First-principles data

DFT (r2SCAN) run on orthorhombic Au6Mg2Ca (space group Immm, no. 71) finished: imaginary part of the dielectric constant due to interband transitions at 0.5 eV = 69, imaginary part of the dielectric constant due to interband transitions at 0.75 eV = 35, imaginary part of the dielectric constant due to interband transitions at 1 eV = 27, imaginary part of the dielectric constant due to interband transitions at 1.25 eV = 25, imaginary part of the dielectric constant due to interband transitions at 1.5 eV = 20, imaginary part of the dielectric constant due to interband transitions at 2 eV = 14
DFT (r2SCAN) run on Mg2RhAu5 (space group Pbam) finished: imaginary part of the dielectric constant due to interband transitions at 0.5 eV = 37, imaginary part of the dielectric constant due to interband transitions at 0.75 eV = 71, imaginary part of the dielectric constant due to interband transitions at 1 eV = 72, imaginary part of the dielectric constant due to interband transitions at 1.25 eV = 42, imaginary part of the dielectric constant due to interband transitions at 1.5 eV = 28, imaginary part of the dielectric constant due to interband transitions at 2 eV = 22
DFT (r2SCAN) run on tetragonal AuSi2As4 (space group I-42m, no. 121) finished: imaginary part of the dielectric constant due to interband transitions at 0.5 eV = 20, imaginary part of the dielectric constant due to interband transitions at 0.75 eV = 9.2, imaginary part of the dielectric constant due to interband transitions at 1 eV = 11, imaginary part of the dielectric constant due to interband transitions at 1.25 eV = 11, imaginary part of the dielectric constant due to interband transitions at 1.5 eV = 11, imaginary part of the dielectric constant due to interband transitions at 2 eV = 13
DFT (r2SCAN) run on orthorhombic SnZnAu2 (space group Pmmn, no. 59) finished: imaginary part of the dielectric constant due to interband transitions at 3 eV = 11, imaginary part of the dielectric constant due to interband transitions at 5 eV = 4.2
DFT (r2SCAN) run on monoclinic Pd2Se (space group C2/c, no. 15) finished: imaginary part of the dielectric constant due to interband transitions at 3 eV = 10, imaginary part of the dielectric constant due to interband transitions at 5 eV = 5.2
DFT (r2SCAN) run on hexagonal Nb4RuS8 (space group P6_3/mmc, no. 194) finished: imaginary part of the dielectric constant due to interband transitions at 0.5 eV = 20, imaginary part of the dielectric constant due to interband transitions at 0.75 eV = 22, imaginary part of the dielectric constant due to interband transitions at 1 eV = 11, imaginary part of the dielectric constant due to interband transitions at 1.25 eV = 8.4, imaginary part of the dielectric constant due to interband transitions at 1.5 eV = 6.7, imaginary part of the dielectric constant due to interband transitions at 2 eV = 5.9
DFT (r2SCAN) run on orthorhombic Ga5ZnSr2 (space group Cmcm, no. 63) finished: imaginary part of the dielectric constant due to interband transitions at 0.5 eV = 42, imaginary part of the dielectric constant due to interband transitions at 0.75 eV = 30, imaginary part of the dielectric constant due to interband transitions at 1 eV = 22, imaginary part of the dielectric constant due to interband transitions at 1.25 eV = 27, imaginary part of the dielectric constant due to interband transitions at 1.5 eV = 28, imaginary part of the dielectric constant due to interband transitions at 2 eV = 24
DFT (r2SCAN) run on tetragonal Ga3ZnRh4La2 (space group P-4m2, no. 115) finished: imaginary part of the dielectric constant due to interband transitions at 0.5 eV = 56, imaginary part of the dielectric constant due to interband transitions at 0.75 eV = 45, imaginary part of the dielectric constant due to interband transitions at 1 eV = 43, imaginary part of the dielectric constant due to interband transitions at 1.25 eV = 33, imaginary part of the dielectric constant due to interband transitions at 1.5 eV = 28, imaginary part of the dielectric constant due to interband transitions at 2 eV = 21
DFT (r2SCAN) run on cubic RuFe4Nb (space group F-43m, no. 216) finished: imaginary part of the dielectric constant due to interband transitions at 0.5 eV = 60, imaginary part of the dielectric constant due to interband transitions at 0.75 eV = 57, imaginary part of the dielectric constant due to interband transitions at 1 eV = 41, imaginary part of the dielectric constant due to interband transitions at 1.25 eV = 35, imaginary part of the dielectric constant due to interband transitions at 1.5 eV = 39, imaginary part of the dielectric constant due to interband transitions at 2 eV = 34
DFT (r2SCAN) run on orthorhombic Zn2AuAgSr (space group Imm2, no. 44) finished: imaginary part of the dielectric constant due to interband transitions at 0.5 eV = 78, imaginary part of the dielectric constant due to interband transitions at 0.75 eV = 56, imaginary part of the dielectric constant due to interband transitions at 1 eV = 43, imaginary part of the dielectric constant due to interband transitions at 1.25 eV = 30, imaginary part of the dielectric constant due to interband transitions at 1.5 eV = 21, imaginary part of the dielectric constant due to interband transitions at 2 eV = 9.6
r2SCAN+U run on tetragonal Cu2AsO4 (space group I4_1/amd, no. 141) finished: imaginary part of the dielectric constant due to interband transitions at 0.5 eV = 3.3, imaginary part of the dielectric constant due to interband transitions at 0.75 eV = 0.04, imaginary part of the dielectric constant due to interband transitions at 1 eV = 0.00, imaginary part of the dielectric constant due to interband transitions at 1.25 eV = 0.01, imaginary part of the dielectric constant due to interband transitions at 1.5 eV = 0.02, imaginary part of the dielectric constant due to interband transitions at 2 eV = 0.15
r2SCAN+U run on orthorhombic IrCrO4 (space group Cmmm, no. 65) finished: imaginary part of the dielectric constant due to interband transitions at 3 eV = 2.9, imaginary part of the dielectric constant due to interband transitions at 5 eV = 3.4
DFT (r2SCAN) run on Ba2AgZn4Si3 (space group P-4m2) finished: imaginary part of the dielectric constant due to interband transitions at 3 eV = 16, imaginary part of the dielectric constant due to interband transitions at 5 eV = 6.4
DFT (r2SCAN) run on tetragonal In5PtCa (space group P4/mmm, no. 123) finished: imaginary part of the dielectric constant due to interband transitions at 3 eV = 14, imaginary part of the dielectric constant due to interband transitions at 5 eV = 4.9
DFT (r2SCAN) run on Zr3Co2RhGa3 (space group P-62m) finished: imaginary part of the dielectric constant due to interband transitions at 0.5 eV = 61, imaginary part of the dielectric constant due to interband transitions at 0.75 eV = 16, imaginary part of the dielectric constant due to interband transitions at 1 eV = 16, imaginary part of the dielectric constant due to interband transitions at 1.25 eV = 18, imaginary part of the dielectric constant due to interband transitions at 1.5 eV = 16, imaginary part of the dielectric constant due to interband transitions at 2 eV = 28
DFT (r2SCAN) run on trigonal RhMnAs2 (space group P-3m1, no. 164) finished: imaginary part of the dielectric constant due to interband transitions at 0.5 eV = 41, imaginary part of the dielectric constant due to interband transitions at 0.75 eV = 37, imaginary part of the dielectric constant due to interband transitions at 1 eV = 31, imaginary part of the dielectric constant due to interband transitions at 1.25 eV = 24, imaginary part of the dielectric constant due to interband transitions at 1.5 eV = 20, imaginary part of the dielectric constant due to interband transitions at 2 eV = 16
DFT (r2SCAN) run on tetragonal NbZr4N4 (space group I4/m, no. 87) finished: imaginary part of the dielectric constant due to interband transitions at 3 eV = 11, imaginary part of the dielectric constant due to interband transitions at 5 eV = 4.9
DFT (r2SCAN) run on orthorhombic GaAu4Mg (space group Cmmm, no. 65) finished: imaginary part of the dielectric constant due to interband transitions at 0.5 eV = 39, imaginary part of the dielectric constant due to interband transitions at 0.75 eV = 41, imaginary part of the dielectric constant due to interband transitions at 1 eV = 34, imaginary part of the dielectric constant due to interband transitions at 1.25 eV = 25, imaginary part of the dielectric constant due to interband transitions at 1.5 eV = 17, imaginary part of the dielectric constant due to interband transitions at 2 eV = 12
DFT (r2SCAN) run on orthorhombic Zn6Au5Pd (space group Immm, no. 71) finished: imaginary part of the dielectric constant due to interband transitions at 3 eV = 9.3, imaginary part of the dielectric constant due to interband transitions at 5 eV = 4.5
DFT (r2SCAN) run on FeCoNiPt (space group Pmmm) finished: imaginary part of the dielectric constant due to interband transitions at 3 eV = 15, imaginary part of the dielectric constant due to interband transitions at 5 eV = 5.9
DFT (r2SCAN) run on monoclinic Zr2HfCa3As6 (space group C2/m, no. 12) finished: imaginary part of the dielectric constant due to interband transitions at 3 eV = 6.4, imaginary part of the dielectric constant due to interband transitions at 5 eV = 11
DFT (r2SCAN) run on orthorhombic AlZn5Ca6 (space group Cmmm, no. 65) finished: imaginary part of the dielectric constant due to interband transitions at 0.5 eV = 71, imaginary part of the dielectric constant due to interband transitions at 0.75 eV = 23, imaginary part of the dielectric constant due to interband transitions at 1 eV = 11, imaginary part of the dielectric constant due to interband transitions at 1.25 eV = 6.9, imaginary part of the dielectric constant due to interband transitions at 1.5 eV = 5.4, imaginary part of the dielectric constant due to interband transitions at 2 eV = 11
DFT (r2SCAN) run on BaCa2Pt (space group Cmcm) finished: imaginary part of the dielectric constant due to interband transitions at 3 eV = 4.5, imaginary part of the dielectric constant due to interband transitions at 5 eV = 3.6
DFT (r2SCAN) run on monoclinic Rh3Te2 (space group P2_1/m, no. 11) finished: imaginary part of the dielectric constant due to interband transitions at 0.5 eV = 41, imaginary part of the dielectric constant due to interband transitions at 0.75 eV = 36, imaginary part of the dielectric constant due to interband transitions at 1 eV = 27, imaginary part of the dielectric constant due to interband transitions at 1.25 eV = 32, imaginary part of the dielectric constant due to interband transitions at 1.5 eV = 32, imaginary part of the dielectric constant due to interband transitions at 2 eV = 25